Calculated properties

r2SCAN predicts that Cu2HgSnTe4 [Ama2, No. 40] has an energy relative to the ordered I$\bar{4}$2m structure of 12.40 meV per atom. LDA (VWN) predicts that NaCuIn$_{2}$Se$_{4}$ [Ama2, No. 40] (remark: doubtful: it includes the strain energy of another functional's geometry) has an energy relative to the ordered I$\bar{4}$2m structure of 59.87 meV per atom. WC gives Cu$_{2}$CdGeS$_{4}$ [C2, No. 5] (remark: doubtful: it includes the strain energy of another functional's geometry) an energy relative to the ordered I$\bar{4}$2m structure of 15.87 meV per atom. HSE06 predicts that NaZn$_{2}$AlSe$_{4}$ [P1, No. 1] (remark: doubtful: it includes the strain energy of another functional's geometry) has an energy relative to the ordered I$\bar{4}$2m structure of 27.89 meV per atom. HSE03 gives MgLi$_{2}$SiS$_{4}$ [Aem2, No. 39] (remark: doubtful: it includes the strain energy of another functional's geometry) an energy relative to the ordered I$\bar{4}$2m structure of 161.8 meV per atom. WC gives Ag$_{2}$ZnSnS$_{4}$ [Ama2, No. 40] an energy relative to the ordered I$\bar{4}$2m structure of 8.931 meV per atom. r2SCAN gives MgGa$_{2}$GeN$_{4}$ [Pmm2, No. 25] an energy relative to the ordered I$\bar{4}$2m structure of 62.06 meV per atom. r2SCANh predicts that Cu$_{2}$CdTiSe$_{4}$ [Pmm2, No. 25] (remark: doubtful: it includes the strain energy of another functional's geometry) has an energy relative to the ordered I$\bar{4}$2m structure of 41.10 meV per atom. vdW-DF2 predicts that Au2CdGeTe4 [Pmm2] (remark: doubtful: it includes the strain energy of another functional's geometry) has an energy relative to the ordered I$\bar{4}$2m structure of 14.03 meV per atom. MS-B86bl predicts that Rb$_{2}$CdPbTe$_{4}$ [P4$_{2}$/mcm, No. 132] (remark: doubtful: it includes the strain energy of another functional's geometry) has an energy relative to the ordered I$\bar{4}$2m structure of 51.71 meV per atom. LDA predicts that BeCu$_{2}$SiSe$_{4}$ [Pmm2, No. 25] (remark: doubtful: it includes the strain energy of another functional's geometry) has an energy relative to the ordered I$\bar{4}$2m structure of 33.35 meV per atom. r2SCAN gives YLu$_{3}$Cu$_{4}$C$_{4}$ [Cmmm, No. 65] an energy relative to the ordered I$\bar{4}$2m structure of 1.882 meV per atom. revTPSS predicts that SrPbSn2O6 [P4/nbm] (remark: doubtful: it includes the strain energy of another functional's geometry) has an energy relative to the ordered I$\bar{4}$2m structure of 1.678 meV per atom. LDA predicts that AgCd2GaO4 [C2] (remark: doubtful: it includes the strain energy of another functional's geometry) has an energy relative to the ordered I$\bar{4}$2m structure of 17.50 meV per atom. PET-OMat-S (machine-learned potential) predicts that Ag2CdSiTe4 [C2] has an energy relative to the ordered I$\bar{4}$2m structure of -4.665 meV per atom. PBEsol gives Rb$_{2}$CsNbO$_{4}$ [Aem2, No. 39] an energy relative to the ordered I$\bar{4}$2m structure of 13.10 meV per atom.